crystal	space group	functional	formation energy from the elements [eV per atom]
monoclinic RbAgHgSe2	C2/m	r2SCAN+rVV10	-0.6